At the PBEsol ΔSCF on HSE06 geometries level, a Zr atom (bonded to 6 O at 1.94 to 2.37 Å; 2.1 Å from the defect's centre; 0.4 Å into the amorphous ZrO2 from the interface) at an O vacancy (charge +2; 0.5 Å into the amorphous Al2O3 from the interface) in a stack of amorphous ZrO2 on an amorphous Al2O3 substrate (remark: atoms' shifts narrowly missed their lab check; one small model of the interface; includes a wider rearrangement of the stack) shows a Zr 3d final-state shift, referenced to the mean peak position in the interior of the pristine amorphous ZrO2 of 0.05 eV.